First-principles data

| formula | symmetry | system | functional | remark | magnetic moment per atom [μB per atom] |
|---|---|---|---|---|---|
| VNbO4 | C2/m, monoclinic | (001) slab, 12.5 Å slab | hybrid DFT (HSE06) | - | 0.33 |
| Fe10CoNi | P-1, triclinic | - | hybrid DFT (HSE06) | - | 2.64 |
| Ba2MnO4 | I4/mmm, tetragonal | (100) slab, 9.8 Å slab | DFT-PBEsol | not the ground state | 0.43 |
| Ru3RhCo3 | R3m | (11-20) surface, 3.9 Å film | DFT-PBEsol | - | 0.64 |